Si solute at the Σ3 (112)[1$\bar{1}$0] STGB in fcc Al (substitutional at the most open Al site, one solute per 0.78 nm²) was studied in r2SCAN meta-GGA (remark: this method missed its lab check), where its E$_{seg}$ relative to a substitutional site in bulk Al (negative if bound) equals -0.11 eV.